Simulation summary

Calculations on cubic FeS2(100) covered by tetragonal NbP(001) with r²SCAN+rVV10 yield an interface dipole of -0.02 eV.
Calculations on In2Se3-tet on CdI2 with r²SCAN+rVV10 yield an interface dipole of 0.045 eV.
Calculations on Pnma NiSi(001) on Ia-3 In2O3(100) with r²SCAN+rVV10 yield an interface dipole of -0.86 eV.
With r²SCAN+rVV10, we obtain for hexagonal InN(0001)A covered by rhombohedral Ca2PI(0001) an interface dipole of 0.32 eV.